[r²SCAN] monoclinic palladium(II) selenate in C2/c, #15: 1D u_rms(Pd) at 298 K = 0.108 angstrom, 1D u_rms(Se) at 298 K = 0.105 angstrom, 1D u_rms(O) at 298 K = 0.137 angstrom